Computed values

| formula | space group | case | theory | remark | result |
|---|---|---|---|---|---|
| Sc₂Ga₂Al | P4/mbm, tetragonal | - | HISS | - | N(E) within ~0.4 eV of E_F 0.356 states/eV per atom |
| Mg4Bi2N | I4/mmm | - | PET-OMat-S (machine-learned potential) | without LO-TO splitting | top zone-centre optical mode 483 cm-1 |
| ordered CuTe₀.₅Se₁.₅ | Cc, monoclinic | (010) face, t_film = 11.4 Å | HSE12 | - | theoretical band gap 1.09 eV |
| Ba2LaRuO6 | P-1 | Lu substituting for Ba, 1 in 6 | DFT-HSE06 | not the ground state; doubtful: it includes the strain energy of another functional's geometry | substitution energy -0.42 eV |
| PtSiS | Pca2₁, orthorhombic | (100) face, t_film = 5.8 Å | DFT-HSE06 | - | valence band maximum below the vacuum level 6.27 eV |
| RuPtZnAl | F4̄3m, cubic | (110) face, t_film = 17.0 Å | TM | doubtful: it includes the strain energy of another functional's geometry | surface energy 2.44 J/m² |
| CrAl₃ | P6₃/mmc, hexagonal | (0001) face, t_film = 9.1 Å | DFT-r2SCAN | - | total magnetic moment per atom 0.80 μB/atom |
| ZrV₄Mo | F4̄3m, cubic | neutral missing vanadium atom, 24-atom cell, chemical potentials of the pure elements | DFT-PBEsol | - | formation enthalpy 2.46 eV |